Computed values

DFT-r2SCAN gives Sn4Co4Sr3 (space group I-43m) an interband imaginary permittivity ε″ at 3 eV of 11 and an interband imaginary permittivity ε″ at 5 eV of 7.0.